Calculated properties

At the r2SCAN+SOC level, Nb6AgPd3 [Amm2, #38] shows a ΔEf of -0.2 eV per atom.
According to r²SCAN, Lu2SSe2 [C2, #5] has a mean atomic volume of 26 Å³ per atom.
According to GGA-PBEsol, Pd3Co4Ni [Pm, #6] has a calculated electronic band gap of 0.0 eV.
At the GGA-PBEsol level, YHfNi2 [P4/mmm] shows a near-Fermi-level density of states (DOS, window half-width ≈ 0.2 eV) of 0.850 states/eV per atom and an average vF of 3.804 10⁵ m/s.